CaGa2S2Se2 in Cccm by HSE12 → transverse speed of sound in a polycrystal 2.342 km/s, elastic Debye temperature 269.4 K
barium calcium oxide BaCa2O3 in Immm by AM05 (remark: doubtful) → hole mass (harmonic mean over directions) 0.812 m_e